{"formula": "6-atom palladium cluster supported on monolayer PtSe2 in the 1T phase", "case": "without surface reaction", "xc": "HSE06+D3(BJ)//r2SCAN+rVV10", "remark": "the same calculation in r2SCAN+rVV10 missed its lab check; rests on an intact structure that is metastable against reacting with the surface", "energy of the heaped or upright form relative to the flat-lying form [eV]": 0.56}